Relaxed structures from a DFT study of the aqueous cleavage of the Ga-As bond of Ga(OH)2(H2O)-AsH2 (a cluster model of GaAs) by HCl; 3 further explicit waters, its parts already together

They can include metastable forms and fragments. Learned potentials proposed many of the starting structures.

An intermediate (1 As, 1 Cl, 1 Ga, 13 H and 6 O atoms, singlet), relaxed in B3LYP-D4 in a continuum of water:
22
pbc="F F F"
O -2.247 1.674 0.993
Ga -1.072 0.513 0.173
O -0.847 0.209 -1.646
O -0.027 -0.67 1.344
As 0.975 2.2 0.166
Cl -1.502 -3.293 1.757
O 2.341 -1.046 0.367
O -2.625 -0.912 0.254
O 1.595 -0.753 -2.208
H -1.858 2.553 1.112
H -1.525 -0.4 -1.978
H 0.92 -0.844 1.005
H 2.153 -0.967 -0.609
H 1.842 2.278 1.394
H 0.636 3.659 0.008
H 2.037 2.069 -0.892
H 2.665 -1.95 0.497
H -0.438 -1.562 1.537
H -3.403 -0.566 0.723
H -2.387 -1.767 0.713
H 2.082 -0.05 -2.664
H 0.685 -0.377 -2.045

An intermediate (1 As, 1 Cl, 1 Ga, 13 H and 6 O atoms, singlet), relaxed in B3LYP-D4 in a continuum of water:
22
pbc="F F F"
O 0.896 0.651 0.999
Ga 0.962 -0.98 0.118
O -0.768 -1.316 -0.456
O -0.862 0.57 3.083
As 2.455 -0.773 -1.855
Cl 1.715 -2.601 1.445
O -2.652 0.15 0.946
O -0.99 0.604 -2.489
O -1.044 2.253 -0.166
H 1.777 1 1.205
H -0.923 -2.251 -0.656
H -0.152 0.587 2.393
H -0.671 -0.214 3.62
H 3.86 -1.252 -1.66
H 1.989 -1.52 -3.066
H 2.625 0.63 -2.348
H -2.172 0.266 1.795
H -2.053 -0.44 0.431
H -1.776 1.699 0.18
H -0.96 -0.194 -1.917
H -0.256 1.807 0.221
H -1 1.324 -1.822

An intermediate (1 As, 1 Cl, 1 Ga, 13 H and 6 O atoms, singlet), relaxed in B3LYP-D4 in a continuum of water:
22
pbc="F F F"
O 1.34 0.856 -1.946
Ga 1.356 0.096 -0.015
O 0.499 1.623 0.619
O -2.09 1.254 -0.189
As 1.143 -1.084 2.502
Cl 3.595 0.065 0.089
O -1.143 1.18 -2.72
O -2.04 -1.474 0.411
O 0.468 -1.436 -0.589
H 1.796 1.708 -2.042
H 0.532 1.675 1.586
H -1.596 1.186 -1.832
H -1.188 1.467 0.164
H 1.774 -2.438 2.732
H 1.701 -0.388 3.723
H -0.229 -1.398 3.054
H 0.399 0.995 -2.293
H -1.477 0.392 -3.176
H -2.206 0.306 0.056
H -1.11 -1.513 0.058
H 0.416 -1.472 -1.557
H -1.943 -1.602 1.367
